Computed values

Q: What does r2SCAN on PBEsol geometries give for randomly placed Cr atoms on Ti sites in TiSi2 (Fddd) (2.9 per 100 lattice sites, or 9% of the Ti sites)?
A: The approximate Ti share of the projected DOS at the Fermi level is 72 %, the approximate Si share of the projected DOS at the Fermi level is 16 % and the approximate Cr share of the projected DOS at the Fermi level is 12 %.